First-principles data

COOH(ads) on Ru(10-11)
functional: r2SCAN+rVV10//rev-vdW-DF2
remark: the same calculation in rev-vdW-DF2 missed its lab check
energy of formation from H2O(g), CH4(g) and H2(g): 0.84 eV

SiOC(CH3)(CHC(CH3)(O)) on Mo(110)
functional: RPBE//rev-vdW-DF2
remark: the same calculation in rev-vdW-DF2 missed its lab check; some starts fell apart, so it may be short-lived
formation energy referenced to gas-phase CH4, H2O, SiH4 and H2: 5.14 eV